Calculated properties

TASK predicts that near-interfacial F_i defect in an a-HfO2/a-InGaZn4O7 stack (4.6 Å from interface 1 in a-HfO2, bonded to 2 Hf for q = +1 and to 3 Hf for q = -1) (remark: one site in one model; includes a wider rearrangement of the stack; involves a charge at which the stack's own anions bond to each other; its depth differs with its charge; the same calculation in HSE06 missed its lab check) has a transition level above valence band of amorphous InGaZn4O7 (+1/-1) of 0.53 eV.

TASK predicts that substitutional Sn on an Zn site near the amorphous Al2O3/amorphous InGaZn4O7 interface (interface 2, depth 0.3 Å into a-Al2O3, 3 oxygen neighbors) (remark: one site in one model; a metastable level in HSE06; the same calculation in HSE06 missed its lab check) has a transition level above valence band of amorphous InGaZn4O7 (+2/+1) of 1.25 eV and a transition level above valence band of amorphous InGaZn4O7 (+1/0) of 1.09 eV.